[r²SCAN] monoclinic Hf2Rb5F13 (C2/m): mean Bader charge (Rb) = 0.92 e, mean Bader charge (Hf) = 2.91 e, mean Bader charge (F) = -0.80 e
[r²SCAN] MnPd6Ag3 (P21/m): mean Bader charge (Mn) = 0.90 e, mean Bader charge (Pd) = -0.20 e, mean Bader charge (Ag) = 0.10 e
[r²SCAN] tetragonal Ga3In4AuBa2 (P-4m2): mean Bader charge (Ba) = 1.26 e, mean Bader charge (Au) = -1.00 e, mean Bader charge (In) = -0.06 e, mean Bader charge (Ga) = -0.43 e
[r²SCAN] orthorhombic Zn4Ag3Mg (Immm): mean Bader charge (Mg) = 1.58 e, mean Bader charge (Ag) = -0.60 e, mean Bader charge (Zn) = 0.05 e
[r²SCAN+rVV10] monoclinic Pd2FrCl8 (P2/m): mean Bader charge (Fr) = 0.90 e, mean Bader charge (Pd) = 0.97 e, mean Bader charge (Cl) = -0.36 e
[r²SCAN] tetragonal Li2Na2SeS (P4mm): mean Bader charge (Na) = 0.84 e, mean Bader charge (Li) = 0.87 e, mean Bader charge (Se) = -1.70 e, mean Bader charge (S) = -1.73 e
[r²SCAN+U] tetragonal NbTiSr2O6 (P4/mmm): mean Bader charge (Sr) = 1.63 e, mean Bader charge (Ti) = 2.26 e, mean Bader charge (Nb) = 2.64 e, mean Bader charge (O) = -1.36 e
[r²SCAN+rVV10] orthorhombic Bi2ZnSrK2 (Pmc2_1): mean Bader charge (K) = 0.71 e, mean Bader charge (Sr) = 1.38 e, mean Bader charge (Zn) = 0.09 e, mean Bader charge (Bi) = -1.44 e
[r²SCAN+U] tetragonal Fe2MnF8 (I-42m): mean Bader charge (Mn) = 1.72 e, mean Bader charge (Fe) = 2.15 e, mean Bader charge (F) = -0.75 e
[r²SCAN+U] monoclinic cobalt(II) pyroarsenate (Cm): mean Bader charge (Co) = 1.48 e, mean Bader charge (As) = 2.88 e, mean Bader charge (O) = -1.25 e
[r²SCAN] tetragonal InBa (I4/mmm): mean Bader charge (Ba) = 1.09 e, mean Bader charge (In) = -1.09 e
[r²SCAN+U+rVV10] CsMoH2Cl8 (P-1): mean Bader charge (Cs) = 0.89 e, mean Bader charge (Mo) = 2.18 e, mean Bader charge (H) = 0.37 e, mean Bader charge (Cl) = -0.47 e